{"compound": "clean Mo(110) surface", "system": "Mo(CO)6 adsorbed on a full inhibitor layer of 1,3-dimethylimidazol-2-ylidene (bound by IMe → C5H7N2* + ½ H2; 2.6 per nm²), less one molecule per cell,, 1.54 nm² surface unit cell", "method": "r²SCAN+rVV10", "shortest distance from the molecule's O to the surface's Mo [Å]": 2.24, "height of the precursor Mo atom above the topmost heavy atom of the undisturbed layer [Å]": 1.9, "net Bader charge of the adsorbed molecule [e]": -0.33}